{"compound": "H₃PO₄ attack on a SiF₃-OSiF₃ cluster representing SiO₂ with Si–O bond rupture in aqueous medium", "system": "3 further explicit waters, etchant at 1 mol/L, an alternative to the lowest path found, associative path", "method": "PBE0-D3(BJ)/SMD//B3LYP-D4", "remark": "this method missed its lab check", "Δ‡G at 25 °C (greatest increase from the reactants or any preceding local minimum) [kJ/mol]": 44.4}
{"compound": "wet chemical oxidation of the Ge-Si bond in SiGe (cluster model Ge(SiH₃)₂(OH)-SiH₃) by aqueous H₂SO₅", "system": "3 further explicit waters, etchant at 1 mol/L, its parts already together, one-step oxidation", "method": "ωB97M-V/SMD//B3LYP-D4", "remark": "this method missed its lab check; ωB97M-V's barriers for Ge and SiGe are far above those from measured etch rates", "Δ‡G at 25 °C (greatest increase from the reactants or any preceding local minimum) [kJ/mol]": 77.3, "log₁₀(k_TST/s⁻¹) per bond (25 °C, [preassociated etchant] = 1 M)": -0.7}
{"compound": "Si-Si oxidation in the Si(OH)₃-SiH₂OH silicon cluster model by H₂O₂(aq)", "system": "3 further explicit waters, etchant at 1 mol/L, multistep oxidation", "method": "PBE0-D3(BJ)/SMD//B3LYP-D4", "remark": "this method missed its lab check", "Δ‡G at 25 °C (greatest increase from the reactants or any preceding local minimum) [kJ/mol]": 82.6, "decadic logarithm of the Eyring–Polanyi rate per bond in s⁻¹ at 25 °C with etchant at 1 mol dm⁻³": -1.7}
{"compound": "aqueous cleavage of the Si-O bond of Si(OH)-O at a bridgehead of the cage Si(OSiH2O)3SiH (a cluster model of SiO2) by water (helped by H3PO4)", "system": "3 further explicit waters, etchant at 1 mol/L, an alternative to the lowest path found, associative path", "method": "ωB97M-V/C-PCM//B3LYP-D4", "remark": "this method missed its lab check", "Δ‡G at 25 °C (greatest increase from the reactants or any preceding local minimum) [kJ/mol]": 99.1}